Crystal, Space group, Case, Functional, Theoretical direct band gap [eV]
monoclinic Al3Ga2In3P8, Cm, (001) plane strained biaxially by +0.75%, PBE0@PBE, 2.845
Tl3SbTe3, R3m, -, r2SCAN+rVV10, 0.440
monoclinic CSi3O8, C2/m, -, PBE0, 5.891
Zn2SnGeN4, Pc, at 7.5 GPa, HSE06@PBE, 2.213